First-principles data

r2SCAN+rVV10 run on TiGe2(111) on top of HgCdTe2(100) [zincblende (110)] (remark: this method failed a lab check: work of separation) finished: work of separation (WoS) = 0.61 J/m2
r2SCAN+rVV10 run on Na(110) deposited on TaN-terminated Ta2N(10−11) finished: interfacial cleavage energy = 1.16 J/m2, min(W_sep, 2γ_metal) = 0.53 J/m2, angle of contact = 0 deg, interfacial separation = 2.12 Å